| Compound | Symmetry | Functional | Result |
|---|---|---|---|
| HgSnS | P3m1 | r²SCAN+rVV10 shifted to the HSE06 gap | n⊥c (λ = 589 nm) 3.86; nc(589 nm) 4.00 |
| K2UO2F4 | C2/m | r²SCAN shifted to the HSE06 gap | static refractive index n(0) 1.58; high-frequency relative permittivity 2.49; refractive index at a wavelength of 589 nm 1.59; long-wavelength birefringence 0.175; Δn(589 nm) 0.180; Abbe number 60 |